Computed values

formula, case, method, remark, initial-state chemical shift of the Zn 1s binding energy from its mean in the defect-free film [eV], "initial-state contribution to the Zn 1s binding energy shift, referenced to the same atom with no defect present [eV]"
"InGaZnO₄ (amorphous, low density, 4.75 g/cm³)", "Zn atom (with a share of the trapped electrons; neighbours O at 1.91, 2.00 and 2.12 Å; nearest metal In at 2.63 Å; 4.03 Å from the defect) at interstitial H (charge -1; as a hydroxyl; nearest metals Zn at 2.4 Å, In at 2.7 Å, Ga at 3.0 Å, Zn at 3.4 Å and Zn at 4.0 Å)", r²SCAN, "not checked against measurements; a learned potential made the glass; metals trap two of the electrons, and in HSE06 such forms are almost never as stable as charge +1; includes a lasting rearrangement of the glass; without the cell's charged background, about 0.2 eV higher per unit of positive charge; with the core hole its sign may differ", 0.48, 1.21